Computed values

- amorphous Al2O3/amorphous In3GaZn2O8 heterostructure, O vacancy with added N (charge 0; spin moment 1 μB; 5.3 Å into the amorphous Al2O3 from the interface; nearest its centre are N at 0.0 Å, Al at 1.9 Å and Al at 2.0 Å) in a stack: PBEsol on HSE06 geometries (remark: atoms' shifts narrowly missed their lab check; one small model of the interface) initial-state Al 2p binding-energy shift caused by the defect (one atom 1.9 Å from the defect's centre) -0.32 eV, initial-state Al 2p binding-energy shift caused by the defect (mean over 2 atoms 2.0 Å from the defect's centre) -0.36 eV, initial-state Al 2p binding-energy shift caused by the defect (one atom 2.4 Å from the defect's centre) 0.09 eV, initial-state O 1s binding-energy shift caused by the defect (one atom 2.6 Å from the defect's centre, the 3rd highest in value of 3 sorts there) -0.03 eV, initial-state O 1s binding-energy shift caused by the defect (one atom 2.6 Å from the defect's centre, the 2nd highest in value of 3 sorts there) 0.08 eV, initial-state O 1s binding-energy shift caused by the defect (one atom 2.6 Å from the defect's centre, the highest in value of 3 sorts there) 0.42 eV
- Al2O3/GaN(0001), O vacancy (charge +2; 0.8 Å into the amorphous Al2O3 from the interface at the Ga face (0001) of GaN; nearest its centre are O at 1.5 Å, Al at 1.8 Å and O at 1.9 Å) in a stack: PBEsol on HSE06 geometries (remark: atoms' shifts narrowly missed their lab check; one small model of the interface; the glass has partly ordered; includes a wider rearrangement of the stack) initial-state Al 2p binding-energy shift caused by the defect (one atom 3.3 Å from the defect's centre) 0.24 eV, initial-state N 1s binding-energy shift caused by the defect (one atom 3.3 Å from the defect's centre) 0.75 eV, initial-state Al 2p binding-energy shift caused by the defect (one atom 3.4 Å from the defect's centre) 0.89 eV, initial-state Ga 2p binding-energy shift caused by the defect (one atom 3.5 Å from the defect's centre, the lower in value of 2 sorts there) 0.73 eV, initial-state Ga 2p binding-energy shift caused by the defect (one atom 3.5 Å from the defect's centre, the higher in value of 2 sorts there) 0.84 eV